DFT results

## amorphous Si₃N₄ surface with 4.3 NH₂ nm⁻² and 4.3 NH nm⁻², inhibitor layer of trichloro(propyl)silane (bound by Si(nPr)Cl3 + H* → SiC3H7Cl2* + HCl), simulation cell cross-section 1.16 nm²
ωB97M-V//r²SCAN+rVV10 results
remark: r2SCAN+rVV10 missed its lab check on layers' densities and losses; one patch of a glass that a learned potential made; sensitive to the site; the slab has a lower form
incremental reaction energy per molecule from 0 to 0.9 molecules per nm²: -0.68 eV
incremental reaction energy per molecule from 0.9 to 1.7 molecules per nm²: -0.44 eV
incremental reaction energy per molecule from 1.7 to 2.6 molecules per nm²: -0.14 eV
incremental reaction energy per molecule from 2.6 to 3.4 molecules per nm²: 0.45 eV

## non-crystalline In–Ga–Zn oxide with [In]:[Ga]:[Zn] = 1:2:1, Zn atom (bonded to 5 O; 3.94 Å from the defect) at interstitial H (charge -1; as a hydroxyl; nearest metals Zn at 2.4 Å, Ga at 2.5 Å, Zn at 2.6 Å, Ga at 2.7 Å and Zn at 2.7 Å)
LAK on r²SCAN geometries results
remark: such values missed their lab check; a learned potential made the glass; it may ionize in a larger cell; metals trap two of the electrons, and in HSE06 such forms are almost never as stable as charge +1
QCC C_Q for Zn-67: 17.9 MHz

## clean Si(001)-2×1, with one Ge atom in the nearest like top site that isn't bonded to the site, reaction PH3(g) → PH2* + H* (dissociative adsorption) at the two atoms of one dimer (bare Si and bare Si), 2.36 nm² cell
transition-state theory on HSE06-D3(BJ)//r²SCAN+rVV10 results
remark: r2SCAN+rVV10 missed its lab check on barriers; the adsorbed state is at another site
base-10 logarithm of the rate constant (s⁻¹) at 400 °C, with the adsorbed state as the initial state: 6.6
base-10 logarithm of the rate constant (s⁻¹) at 600 °C, with the adsorbed state as the initial state: 7.9
base-10 logarithm of the rate constant (s⁻¹) at 800 °C, with the adsorbed state as the initial state: 8.8
base-10 logarithm of the rate constant (s⁻¹) at 1000 °C, with the adsorbed state as the initial state: 9.4

## CHF₂CF₂⁻ + CH₂F channel of dissociative attachment to CHF₂CF₂CH₂F in the gas phase, parent molecule: 1,1,2,2,3-pentafluoropropane
B2GP-PLYP-D3(BJ)//ωB97X-D3(BJ) results
remark: not checked against measurements
thermochemical threshold Eth(0 K): 2.40 eV

## InGaZnO₄ in a low-density amorphous state at 5.53 g/cm³, H atom (neighbours Ga at 1.55 Å (which has 3 O); nearest O at 2.73 and 2.74 Å) at an O vacancy holding one H (charge 0; as H on metal; the missing O was bonded to 2 In and 1 Ga; nearest metals Ga at 1.7 Å, In at 2.6 Å, Ga at 2.9 Å, Zn at 3.2 Å and Ga at 3.5 Å)
HSE06 on r²SCAN geometries results
remark: not checked against measurements; a learned potential made the glass; it may ionize in a larger cell; this form is never the stable one in HSE06
one-third of the trace of the ¹H hyperfine tensor: 11.6 MHz
¹H HFCC (smallest-magnitude principal component): 10.5 MHz
¹H HFCC (intermediate-magnitude principal component): 11.2 MHz
¹H hyperfine coupling tensor principal component (largest in magnitude): 13.1 MHz

## gaseous SnCl2(NCO), name: dichloro(isocyanato)tin
ωB97M-V//ωB97X-D3(BJ) results
remark: not checked against measurements
adiabatic ionization energy (AIE): 8.62 eV

## an isolated pair of neutral Au and Tl atoms, lowest electronic state found, relative to the separate atoms
scalar-relativistic MP2 results
remark: not checked against measurements
interatomic potential energy U(r) at r = 0.45 Å: 8305.6 eV
interatomic potential energy U(r) at r = 0.9 Å: 622.9 eV
interatomic potential energy U(r) at r = 1 Å: 393.2 eV
interatomic potential energy U(r) at r = 1.1 Å: 253.3 eV

## bare (100) face of TiN, reaction [C4H7O]* + Ru(PhEt)(Et-chd) → [C4H7O]Ru(PhEt)* + Et-chd (Ru(PhEt)(Et-chd) = (1-ethyl-1,4-cyclohexadiene)(ethylbenzene)ruthenium) at a full inhibitor layer of butanal (bound by butanal → C4H7O* + ½ H2; 5.6 per nm²), less one molecule per cell,, simulation cell cross-section 1.78 nm²
r²SCAN+rVV10 results
remark: not checked against measurements; the separated products may be too high
E(separated products) − E(separated reactants): 1.91 eV

## hydroxylated monoclinic HfO2(-111), with 2.3 terminal OH, 2.3 bridging OH and 2.3 H2O per nm², reaction O-H* + SiMe3(NMe2) → O-SiMe3* + HNMe2 (first ligand exchange), slab area 1.31 nm² per cell
r²SCAN+rVV10 results
remark: not checked against measurements; includes a rearrangement after desorption; the by-product is still bonded
volatile by-product desorption energy: -0.24 eV

## AuCu3-type In₃Y in Pm-3m, No. 221
RPBE results
remark: not checked against measurements
resistivity–mean free path product, constant-λ approximation: 11.7 ×10⁻¹⁶ Ω m²

## clean Co(0001), HfCl4 adsorbed on a full inhibitor layer of 3-hexyne (bound by hexyne → C6H9* + ½ H2; 3.4 per nm²), cell footprint 1.47 nm², gas pressure set to 10 Pa
transition-state theory on rev-vdW-DF2//r²SCAN+rVV10 results
remark: not checked against measurements; with estimated vibrations
common logarithm of the fraction of sites occupied by the intact molecule at equilibrium at 250 °C, disregarding reactions: -10.0

## MoSi2 in I4/mmm, Au migration by the vacancy mechanism, on Si's site, paired with a vacancy of Si
PBEsol on r²SCAN geometries results
remark: not checked against measurements; activation energies built on it missed their lab check
activation energy for migration within the (001) plane: 0.70 eV
Em (3D), upper bound: 1.84 eV
maximum saddle-point energy of the dopant-moving jumps, with the lowest dopant–vacancy pair as zero: 0.20 eV

## gas-phase dissociative ionization e⁻ + SiH3(iPr-amd) → SiH3⁺ + iPr-amd + 2 e⁻, iPr-amd: N,N'-diisopropylacetamidinato
r²SCAN-D4//ωB97X-D3(BJ) results
remark: not checked against measurements
thermochemical threshold Eth(0 K): 11.87 eV

## ReOF₃ + O⁺ + 2e⁻ channel in the electron ionization of gas-phase ReO₂F₃
B2GP-PLYP-D3(BJ)//ωB97X-D3(BJ) results
remark: not checked against measurements
thermochemical threshold Eth(0 K): 19.69 eV

## an O vacancy near the interface of amorphous Al2O3 on amorphous InGaZn4O7, 2.6 Å into the amorphous InGaZn4O7 from interface 2, total charge 0, reaction: the O vacancy + H2 → 2 H on its cations
r²SCAN + harmonic transition-state theory results
remark: one path at one site in one model; the start differs between HSE06 and r2SCAN; only H's modes are counted; no tunnelling; not checked against measurements
H/D KIE for the forward step at 125 °C: 4.1
H/D KIE for the forward step at 400 °C: 2.6

## the gas-phase reaction ZnCl(OEt) → ZnHCl + MeCHO
ωB97M(2)//PBE0-D3(BJ) results
remark: not checked against measurements
ΔH‡_298K for a single step: 144.7 kJ mol⁻¹

## the reaction IrCl3* + BH2* → IrCl2* + BH2Cl* on Ir(111)
harmonic transition-state theory on optB88-vdW//rev-vdW-DF2 results
remark: the same calculation in rev-vdW-DF2 missed its lab check on barriers; a bond is so stretched that an adsorbate may be little more than its pieces; only an estimate, as no saddle converged; further bonds break past the saddle
base-10 logarithm of the per-site reverse rate constant in s⁻¹ at 300 °C and unit coverages: 6.7

## Mo adatom on a free-standing 1H-MoS₂ monolayer with a nearest-neighbour S divacancy in the top layer, deposited from above, final relaxed position, 79 atoms in the periodic sheet
r²SCAN+rVV10 results
highest occupied level relative to vacuum on the atom side: -5.36 eV
energy of the lowest unoccupied state referenced to the atom-side vacuum level: -4.79 eV

## Ti(0001) with a terrace I coverage of 0.8 nm⁻², etch step *TiI + *I → TiI2(g) (the Ti is an adatom, and takes I from the terrace), 1.19 nm^2 surface supercell
rev-vdW-DF2//r²SCAN+rVV10 results
remark: not checked against measurements; its electronic state is in doubt; r2SCAN+rVV10's magnetism here may be an artefact; the saddle may be that of another motion
Ea: 0.07 eV
reverse activation energy from the adsorbed products: 0.08 eV

## a free-standing (001) film of 6 cation layers cut from polar orthorhombic (Pca21) ZrO2, polar axis c, with 2 NH3 taken up on each face per 27 Å² cell, faces named by its polarization as cut
HSE06 on r²SCAN+rVV10 geometries results
remark: not checked against measurements; the film left that phase as it relaxed, and what it became depends on the search; rough, as the bare film leaves this phase
adsorption energy per NH₃ relative to the bare film (negative if favorable): -0.700 eV

## SiH₃SiH₂* on Si-terminated NbSi₂(10-12)
optB88-vdW//rev-vdW-DF2 results
remark: the same calculation in rev-vdW-DF2 missed its lab check; some starts fell apart, so it may be short-lived
formation energy (reference species: SiH₄(g), H₂(g)): -1.04 eV

## MoOCl₄ on the bare p(2×2)-reconstructed Si(100) surface with buckled dimers, molecular adsorbate, areal density 0.85 nm⁻²
ωB97M-V//r²SCAN+rVV10 results
remark: the same calculation in r2SCAN+rVV10 missed its lab check; partly dissociated, with a bond stretched by over 18%; at best metastable, as a reacted form is lower in r2SCAN+rVV10
electronic adsorption energy ΔE_ads, exothermic negative: -5.67 eV

## reaction RuO(PhEt)* → Ru(PhEt)* + O* on Ru(10-15), PhEt: ethylbenzene
r²SCAN+rVV10//rev-vdW-DF2 results
remark: this method puts whole depositions too far uphill
ΔE_rxn (species adsorbed separately): -0.72 eV

## scission of CH₂CHCH* into CHCHCH* and H* on the (011) face of PtSi terminated by Si (axes b < a < c)
rev-vdW-DF2 results
remark: this method missed its lab check; the barrier may be too low, as DFT didn't follow the whole path
transition-state energy relative to the adsorbed reactant: 1.55 eV